LAK on r²SCAN geometries run on InGaZnO₄ (amorphous), O atom (bonded to 3 In and 1 Zn; 2.83 Å from the defect) at an O vacancy holding one H (charge +1; as H on metal; the missing O was bonded to 2 In and 2 Zn; nearest metals Zn at 1.9 Å, In at 2.0 Å, In at 2.4 Å, Zn at 2.5 Å and Zn at 3.8 Å) (remark: such values missed their lab check; a learned potential made the glass; the sign means little, as η is near 1) finished: ¹⁷O quadrupole coupling C_Q (eQV_zz/h) = 2.71 MHz
HSE06 on r²SCAN geometries run on In₂O₃ (amorphous), O atom (bonded to 4 In; 3.69 Å from the defect) at an O vacancy (charge 0; the missing O was bonded to 4 In; nearest metals In at 2.0 Å, In at 2.0 Å, In at 2.4 Å, In at 2.7 Å and In at 4.0 Å) (remark: such values missed their lab check; a learned potential made the glass; it may ionize in a larger cell) finished: ¹⁷O quadrupole coupling C_Q (eQV_zz/h) = -2.01 MHz
r²SCAN run on amorphous In-Ga-Zn oxide (In:Ga:Zn = 5:1:3), O atom (bonded to 2 In and 2 Zn; 3.38 Å from the defect) at interstitial H (charge +1; as a hydroxyl; nearest metals Ga at 2.4 Å, Zn at 2.5 Å, Zn at 2.6 Å, Zn at 3.1 Å and Ga at 3.2 Å) (remark: such values missed their lab check; a learned potential made the glass; includes a lasting rearrangement of the glass) finished: ¹⁷O quadrupole coupling C_Q (eQV_zz/h) = 2.64 MHz, asymmetry η_Q of the quadrupole coupling tensor = 0.45
LAK on r²SCAN geometries run on amorphous 2:1:1 indium-gallium-zinc oxide, O atom (bonded to 1 In, 1 Ga and 1 Zn; 3.38 Å from the defect) at an O vacancy holding one H (charge +1; as H on metal; the missing O was bonded to 3 In and 1 Zn; nearest metals Zn at 1.9 Å, In at 2.1 Å, In at 2.5 Å, In at 2.6 Å and Zn at 3.5 Å) (remark: such values missed their lab check; a learned potential made the glass) finished: ¹⁷O quadrupole coupling C_Q (eQV_zz/h) = 5.07 MHz